First-principles data

| formula | symmetry | method | ΔH_f [eV/atom] |
|---|---|---|---|
| ScCu2GeP | I4mm | DFT-PBEsol | -0.50 |
| RhCu5 | Amm2 | PET-OMat-S (machine-learned potential) | 0.04 |
| TiFe2Si | Fm-3m | PET-OMat-S (machine-learned potential) | -0.69 |
| Hf4S4Se3Te | P3m1 | r2SCAN+D3(BJ) | -1.64 |